{"compound": "a-SiO2 (4.1 OH/nm²)", "system": "reaction imidazole → N2C3H3* + H* (by N-H scission, opening one of the surface's Si-O bonds), in-plane cell area 1.45 nm², pressure of the gas 10 Pa", "method": "transition-state theory on optB88-vdW//r²SCAN+rVV10", "remark": "r2SCAN+rVV10 missed its lab check on sticking probabilities; one patch of a glass that a learned potential made; the product can fall back, so it assumes a further step that takes 1 s; the slab has a lower form; with estimated vibrations", "log10 of the net turnover frequency in s⁻¹ at 150 °C, neglecting competing reactions": -15.5, "log10 of the net turnover frequency in s⁻¹ at 250 °C, neglecting competing reactions": -12.8, "log10 of the net turnover frequency in s⁻¹ at 350 °C, neglecting competing reactions": -12.6, "log10 of the net turnover frequency in s⁻¹ at 450 °C, neglecting competing reactions": -12.9}